First-principles data

Task: estimate the DFT-r2SCAN result for CaF2 (space group Fm-3m) (C1 (fluorite) structure, fully relaxed tensile deformation in the [100] direction) (remark: past the first instability in r2SCAN).
Answer: volume change (at 57.5% tensile strain) 64.5 % and volume change (at 60% tensile strain) 69.4 %

Q: What does DFT-r2SCAN give for CoSi2 (space group Fm-3m) (fluorite-type structure, under a constant hydrostatic tension of 2 GPa, in tension along [100], other stresses relaxed, stress and strain counted from the hydrostatic state) (remark: run without spin, though a magnetic state lies lower at the highest stress; past the first instability in r2SCAN)?
A: The volume change (at 60% tensile strain) is 30.0 %, the volume change (at 62.5% tensile strain) is 31.7 % and the volume change (at 65% tensile strain) is 33.4 %.

Q: What does DFT-r2SCAN give for an ordered alloy with indium at a site fraction x = 1/16 on the silicon sublattice of Si (space group Fd-3m) (charge-neutral Si15In cell with F-43m symmetry, under [111] uniaxial tensile stress, remaining stresses zero)?
A: The volume change (at 15% tensile strain) is 10.0 %, the volume change (at 17.5% tensile strain) is 11.6 %, the volume change (at 18.8% tensile strain) is 12.3 % and the volume change (at 20% tensile strain) is 12.7 %.

Q: What does DFT-r2SCAN give for InP (space group F-43m) (relaxed [100] tensile loading at a fixed hydrostatic pressure of 4 GPa, with the pressurized crystal as the stress and strain reference)?
A: The volume change (at 15% tensile strain) is 4.2 %, the volume change (at 17.5% tensile strain) is 5.1 %, the volume change (at 20% tensile strain) is 6.1 %, the volume change (at 22.5% tensile strain) is 7.2 % and the volume change (at 25% tensile strain) is 8.3 %.

Q: What does DFT-r2SCAN give for CeO2 (space group Fm-3m) (fluorite structure, (111)[11-2] shear, other stress components relaxed) (remark: past the first instability in r2SCAN)?
A: The volume change (at 21% shear strain) is 2.7 %, the volume change (at 24.5% shear strain) is 3.7 %, the volume change (at 28% shear strain) is 5.0 %, the volume change (at 31.5% shear strain) is 6.8 % and the volume change (at 35% shear strain) is 10.0 %.

Task: estimate the DFT-r2SCAN result for LiNbO3 (space group R3c) (LiNbO3-type structure, in biaxial tension in (0001), equal strains in the plane, free along its normal) (remark: past the first instability in r2SCAN).
Answer: volume change (at 6% biaxial strain) 9.5 %, volume change (at 8% biaxial strain) 13.4 %, volume change (at 8.5% biaxial strain) 14.4 %, volume change (at 9% biaxial strain) 15.7 %, volume change (at 10% biaxial strain) 18.0 % and volume change (at 12% biaxial strain) 23.3 %

Task: estimate the DFT-r2SCAN result for W (space group Im-3m) (under a constant hydrostatic tension of 2 GPa, in tension along [111], other stresses relaxed, stress and strain counted from the hydrostatic state).
Answer: volume change (at 30% tensile strain) 12.5 %

Task: estimate the DFT-r2SCAN result for Al (space group Fm-3m) (in tension along [221], other stresses relaxed).
Answer: volume change (at 15% tensile strain) 6.0 %

Q: What does DFT-r2SCAN give for Ge (space group Fd-3m) (constant hydrostatic P = −2 GPa, (111)[11-2] shear, other σij relaxed, stress and strain referenced to the state under P alone)?
A: The volume change (at 42% shear strain) is -3.9 %.

Task: estimate the DFT-r2SCAN result for SiC (space group P63mc) (4H polytype, in shear on (11-22) along [11-2-3], other stresses relaxed).
Answer: volume change (at 21% shear strain) 0.8 %, volume change (at 24.5% shear strain) 1.3 %, volume change (at 28% shear strain) 2.0 %, volume change (at 29.8% shear strain) 2.2 %, volume change (at 31.5% shear strain) 2.4 % and volume change (at 33.2% shear strain) 2.0 %

Q: What does DFT-r2SCAN give for LiTaO3 (space group R3c) (LiNbO3-type phase, under pure shear stress on (0001) along [1-100])?
A: The volume change (at 1.4% shear strain) is 0.0 %, the volume change (at 3.5% shear strain) is 0.1 %, the volume change (at 7% shear strain) is 0.5 %, the volume change (at 10.5% shear strain) is 1.4 %, the volume change (at 12.2% shear strain) is 2.0 % and the volume change (at 14% shear strain) is 2.8 %.

Q: What does DFT-r2SCAN give for an ordered alloy with calcium at a site fraction x = 1/8 on the aluminum sublattice of AlN (space group P63mc) (wurtzite structure, neutral Al7CaN8 cell of symmetry Cm, in shear on (10-10) along [-12-10], other stresses relaxed) (remark: the cell distorts with no load, and only one orientation of that was followed)?
A: The volume change (at 1.4% shear strain) is 0.0 %, the volume change (at 3.5% shear strain) is 0.0 %, the volume change (at 7% shear strain) is -0.1 %, the volume change (at 10.5% shear strain) is -0.3 %, the volume change (at 14% shear strain) is -0.6 % and the volume change (at 17.5% shear strain) is -1.3 %.

Task: estimate the DFT-r2SCAN result for TiN (space group Fm-3m) (stretched equally in all directions within (110), thickness unconstrained) (remark: run without spin, though a magnetic state lies lower at the highest stress).
Answer: volume change (at 0.8% biaxial strain) 1.1 %, volume change (at 2% biaxial strain) 2.9 %, volume change (at 4% biaxial strain) 5.9 %, volume change (at 6% biaxial strain) 8.9 % and volume change (at 8% biaxial strain) 12.2 %

Q: What does DFT-r2SCAN give for NiAl (space group Pm-3m) (under a constant hydrostatic pressure of 4 GPa, in tension along [100], other stresses relaxed, stress and strain counted from the hydrostatic state)?
A: The volume change (at 1% tensile strain) is 0.2 %, the volume change (at 2.5% tensile strain) is 0.5 %, the volume change (at 5% tensile strain) is 1.0 %, the volume change (at 7.5% tensile strain) is 1.4 %, the volume change (at 10% tensile strain) is 1.8 % and the volume change (at 12.5% tensile strain) is 2.2 %.

Q: What does DFT-r2SCAN give for ZnO (space group P63mc) (wurtzite structure, in shear on (10-11) along [-12-10], other stresses relaxed)?
A: The volume change (at 31.5% shear strain) is -7.4 %.

Task: estimate the DFT-r2SCAN result for NbN (space group Fm-3m) (pure shear stress on the (001) plane in the [110] direction) (remark: in r2SCAN the structure is unstable, or nearly so, even before it's strained).
Answer: volume change (at 38.5% shear strain) 0.5 %, volume change (at 42% shear strain) 0.9 %, volume change (at 43.7% shear strain) 1.2 % and volume change (at 45.5% shear strain) 1.4 %